DFT results

r2SCAN meta-GGA run on tetragonal Pd7YP2 (space group I4/mmm) finished: bare plasma frequency ωpl = 4.03 eV, RMS Fermi velocity = 4.67 ×10⁵ m/s, ρ·λ = 16.4 ×10⁻¹⁶ Ω m², smallest principal plasma frequency = 3.29 eV, largest intraband plasma frequency = 4.35 eV, figure of merit ρλ along the optimal transport axis = 13.4 ×10⁻¹⁶ Ω m²